DFT results

4H-SiC (P63mc) doped with 7.6×10²⁰ cm⁻³ Al (1.56% of the Si sublattice), neutral dopant in a periodic supercell, hexagonal site with 4 C neighbors, undoped r2SCAN lattice parameters, 3m site symmetry, without SOC
functional: HSE06 on r2SCAN geometries
remark: this method missed its lab check; another form is close in energy, and other methods may prefer it
m_opt (pristine host, rigid-band model, equal hole density): 1.06 m₀
unscreened ħω_p (undoped host, rigid bands, same hole concentration): 0.993 eV

SiMe3(NMe2) adsorbed on fluorinated monoclinic ZrO2(-111), with 18.0 F per nm², molecular adsorbate, areal density 0.75 nm⁻²
functional: RPBE-D3//r2SCAN+rVV10
remark: not checked against measurements; the surface is metastable, as it has a lower form; a bond of the surface opens
E_slab+ads − E_slab − E_ads,free: -0.60 eV

(Mg, Hf)-codoped w-GaN with Mg on 8.33% and Hf on 8.33% of cation sites, (0001) film, 0% epitaxial strain, one Ga40Mg4Hf4N48 SQS supercell
functional: r2SCAN+rVV10
calculated density: 6.310 g/cc
effective IR-active phonon frequency for E ⊥ c: 544 cm^-1
ω_eff,∥ of the polar phonons (∥ c): 486 cm^-1

La-Rh compound LaRh in Cmcm, relaxed using the r2SCAN functional, a the shortest axis and b the longest
functional: r2SCAN + Boltzmann transport with a constant relaxation time
remark: this method missed its lab check on Hall coefficients for a constant mean free path
low-field ordinary Hall constant at 295 K for a field applied along the a direction (positive if hole-like): -5.25 ×10⁻¹⁰ m³/C
ordinary Hall coefficient R0 at 295 K in a weak field parallel to b (negative for electron-like carriers): 9.04 ×10⁻¹⁰ m³/C
weak-field ordinary Hall constant at 295 K for a c-axis field (positive if hole-like): -26.7 ×10⁻¹⁰ m³/C
ordinary ⟨RH⟩ (295 K, B → 0, orientation average): -7.62 ×10⁻¹⁰ m³/C

InGaZnO4 (indium gallium zinc oxide) in P2/m, N–Si defect pair (N_{O}–Si_{Ga}), Ga and Zn ordered in rows, charge +1, spin 1/2, on the O site with 2 Ga and 2 Zn at a mean 2.03 Å, about C1 symmetry, nucleus: O with 1 Si at 1.69 Å and 3 In at 2.27 to 2.32 Å, 2.6 Å from the atom with the most spin
functional: DFT-HSE06
local p-channel spin population (PAW-sphere projection): 0.034 electrons

clean, atomically flat fcc Ir(110), (1×1) surface cell
functional: r2SCAN + Boltzmann transport
remark: this method missed its lab check
surface diffuseness 1 − p (0 = fully specular): 0.481
Δρ·d per surface, thick-film limit, averaged over current directions: 3.36 μΩ cm nm
one surface's contribution to (ρ − ρ0)d in a thick film with current along [1-10]: 2.40 μΩ cm nm
one surface's contribution to (ρ − ρ0)d in a thick film with current along [001]: 4.32 μΩ cm nm
fraction of drift momentum lost in electron scattering, 1 - p, before relaxation (0 if specular): 0.466
Δρ·d per surface, thick-film limit, p = 0: 6.99 μΩ cm nm

ZnCl2* dissociation to ZnCl* + Cl* on Zn/Rh(111) with 11.9 Zn atoms/nm², slab area 1.01 × 10⁻¹⁴ cm² per cell
functional: harmonic transition-state theory on optB88-vdW//rev-vdW-DF2
remark: the same calculation in rev-vdW-DF2 missed its lab check on clean surfaces' barriers; the surface itself rearranges
log10 of the fraction of gas-phase collisions with the surface that lead to reaction at 300 °C: 0.0

gas-phase reaction WCl5 + HF → WFCl4 + HCl
functional: PBE0-D3(BJ)
remark: not checked against measurements; spin-orbit coupling is treated only roughly; the barrier from the reactants' complex may be much higher
one-step enthalpic barrier at 298 K, measured from the isolated reactants: 12.7 kJ mol⁻¹
single-step activation entropy from isolated reactants at T = 298 K, p = 1 bar: -141 J/(mol K)

4H-SiC in P63mc, Fe on C's site, 4H polytype, quasi-cubic (k) C site, charge +2, 2 unpaired electrons, Fe relaxed off the site, no free-carrier scattering, 1e20 defects/cm³, averaged over directions
functional: r2SCAN + T-matrix and Boltzmann transport
remark: this method missed its lab check on dopants that give free carriers; the defect's scattering is probably a little low; leaves out scattering by the defect's spin or reorientation; may not be converged in the phonon mesh
lattice thermal conductivity at 300 K with a boundary scattering length of 20 nm: 22.4 W/m-K
lattice thermal conductivity at 300 K with a boundary scattering length of 100 nm: 42.7 W/m-K
lattice thermal conductivity at 300 K with a boundary scattering length of 1000 nm: 69.2 W/m-K

O-covered TiN(111) (1 ML O in the sites the next N layer would occupy), 1/3 of the O carrying H, reaction O-[C5H13O2Si]* + Ru(EtCp)2 → O-Ru(EtCp)* + [C5H13O2Si]EtCp (Ru(EtCp)2 = bis(ethylcyclopentadienyl)ruthenium) at a full inhibitor layer of trimethoxy(propyl)silane (bound by Si(nPr)(OMe)3 + H* → SiC5H13O2* + CH4O; 1.8 per nm²), 1.62 nm² slab cell, gas phase at 10 Pa
functional: transition-state theory on r2SCAN+rVV10
remark: not checked against measurements; a surface atom is drawn up, over an unknown barrier; from a constrained structure, not a true saddle; other bonds change too; the final products' energy is unknown; with estimated vibrations
log10 of the net rate per site in s⁻¹ at 150 °C, ignoring competing reactions: -65.4
log10 of the net rate per site in s⁻¹ at 250 °C, ignoring competing reactions: -53.1
log10 of the net rate per site in s⁻¹ at 350 °C, ignoring competing reactions: -44.7

5-layer stack of BN in Ab Bc Cb Ba Ac stacking, registry given bottom first, anions in caps
functional: DFT (LDA)
remark: not checked against measurements
van der Waals gap between the facing atomic planes of layers 1 and 2 from the bottom: 3.229 Å
van der Waals gap between the facing atomic planes of layers 2 and 3 from the bottom: 3.254 Å
van der Waals gap between the facing atomic planes of layers 3 and 4 from the bottom: 3.228 Å
van der Waals gap between the facing atomic planes of layers 4 and 5 from the bottom: 3.228 Å

interstitial B at the Σ3 (112)[1-10] symmetric tilt grain boundary in CsCl-type RuAl, solute concentration per unit boundary area: 2.29 nm⁻²
functional: LAK + Landauer transport
remark: the same calculation in r2SCAN missed its lab check on pure metals' clean boundaries; may not be converged
solute-induced increase in specific grain boundary resistance: 0.114 fΩ m²
resistance–area product (RA): 0.811 fΩ m²
mean electron reflectivity: 52.5 %
conductance per area from the Landauer formula: 0.6478 ×10¹⁵ S/m²

transition state in the aqueous oxidation of the Ge-Ge bond of GeH2(GeH3)-GeH3 (a cluster model of germanium) by H2O2 with HCl, 3 further explicit waters, etchant at 1 mol/L, its parts already together, one-step oxidation; at this point: 2 Ge-O bonds form, Ge-Ge breaks, O-O breaks and H transfer
functional: B3LYP-D4/C-PCM
distance between the central Ge and the leaving Ge: 2.577 Å
unsigned wavenumber of the imaginary mode: 588 cm^-1
Ge-O distance (forming bond): 2.623 Å
∠(incoming group···central atom–leaving group): 55 deg

clean Si(001)-2×1, reaction BH3(g) → BH2* + H* (dissociative adsorption; BH2 goes to the Ge atom and H to the Si atom) at neighbouring atoms of two dimers in one row (bare Si and bare Ge), 2.36 nm² cell
functional: RPBE//r2SCAN+rVV10
remark: not checked against measurements
E_ads before reaction (negative = bound): -1.63 eV
overall reaction energy, from the separated reactants to the product: -0.82 eV

bare Si(100), with buckled dimers (p(2×2)), O atom (bonded to H and C) of intact adsorbed acetic acid, coverage 0.85 per nm²
functional: HSE06 ΔSCF on r2SCAN+rVV10 geometries
remark: not checked against measurements
change in oxygen 1s binding energy from that of oxygen bonded to hydrogen and carbon in AcOH vapor: -3.03 eV

rutile SnO2 in P42/mnm, Y on Sn's site, in its lowest form at each charge
functional: DD-r2SCAN
remark: the supercell may bias an open shell's anisotropy; not checked against measurements
slope of defect formation energy vs. (001) biaxial tensile strain, charge state +1, Fermi level at VBM: -160 meV/%
∂E_form/∂ε for [100] uniaxial loading with free lateral relaxation, tensile strain positive, charge +1, Fermi energy at the VBM: -32 meV/%

O_Ni substitutional defect 0.7 Å beneath the Ni-terminated (100) surface of δ-Ni2Si, axis convention b < a < c, O relaxes away from the substitutional site
functional: r2SCAN+rVV10 on rescaled rev-vdW-DF2 geometries
remark: the same calculation in rev-vdW-DF2 missed its lab check on pure metals; the clean slab may be magnetic
reaction energy for replacing one Ni with O, consuming H2O(g) and forming H2(g) and ferromagnetic Ni(s): 0.64 eV

gaseous Ti(OH)
functional: PBE0-D3(BJ)
remark: a ground state's spin is unsure
total dipole moment: 1.44 D
E_HOMO: -4.72 eV
calculated HOMO-LUMO energy gap: 3.23 eV
ZPE: 30.1 kJ mol⁻¹
S°_298: 254 J/(mol K)
wavenumber of the strongest IR-active mode in the harmonic approximation: 413 cm^-1

H2O + Si(OH)(OSiH3)(NHSiH3)2 reaction yielding SiH3(NH2) + Si(OH)2(OSiH3)(NHSiH3) in water, non-ionized species at 1 mol·L⁻¹ in pure water, solvent not modeled explicitly
functional: LC-ωPBE-D3(BJ)/SMD//B3LYP-D4
remark: checked against only a few measurements
Gibbs free energy change for the reaction at 25 °C: -29.6 kJ mol⁻¹

adsorbed CN on Mo(110) with preadsorbed O at 10.7 atoms/nm², slab area 1.12 × 10⁻¹⁴ cm² per cell
functional: rev-vdW-DF2
remark: this method missed its lab check on clean surfaces; the layer has a lower arrangement that the search missed
formation energy E_f with respect to gaseous CH4, NH3 and H2: 1.24 eV
shift in adsorption energy vs. the clean surface (positive if weaker): 0.80 eV

Heusler ScCu2In
functional: r2SCAN + Boltzmann transport with electron-phonon scattering
remark: this method missed its lab check on Hall coefficients for a constant mean free path; may not be converged
ordinary RH (295 K, B → 0): 0.176 ×10⁻¹⁰ m³/C
295 K carrier Hall mobility (phonon scattering only): 1.3 cm2/V·s

YRh3Si2 (yttrium rhodium silicide) in Imma, geometry optimized at the r²SCAN level, axis convention c < a < b
functional: HSE06 + Boltzmann transport with a constant mean free path
remark: the same calculation in r2SCAN missed its lab check; a component's sign depends on the scattering that is assumed; so anisotropic that a polycrystal's value can lie far from the mean
low-field ordinary Hall constant at 295 K for a field applied along the a direction (positive if hole-like): -4.36 ×10⁻¹⁰ m³/C
ordinary Hall coefficient R0 at 295 K in a weak field parallel to b (negative for electron-like carriers): 32.3 ×10⁻¹⁰ m³/C
weak-field ordinary Hall constant at 295 K for a c-axis field (positive if hole-like): 37.7 ×10⁻¹⁰ m³/C
ordinary ⟨RH⟩ (295 K, B → 0, orientation average): 21.9 ×10⁻¹⁰ m³/C

*C2H2 → *CHC + *H on NiSi2(111) (Si-terminated)
functional: harmonic transition-state theory on RPBE//rev-vdW-DF2
log10 of the forward rate constant in s⁻¹ at 200 °C: -0.8
log10 of the forward rate constant in s⁻¹ at 300 °C: 1.7
log10 of the forward rate constant in s⁻¹ at 400 °C: 3.5
lg(k_rev/s⁻¹) at 300 °C, site-normalised, unit coverages: 7.2
log10 of the fraction of gas-phase collisions with the surface that lead to reaction at 300 °C: -4.9

BH_ads → B_ads + H_ads on the (10-11) surface of ruthenium
functional: harmonic transition-state theory on RPBE//rev-vdW-DF2
log10 of the forward rate constant in s⁻¹ at 200 °C: 11.3
log10 of the forward rate constant in s⁻¹ at 300 °C: 11.6
log10 of the forward rate constant in s⁻¹ at 400 °C: 11.7
lg(k_rev/s⁻¹) at 300 °C, site-normalised, unit coverages: 8.5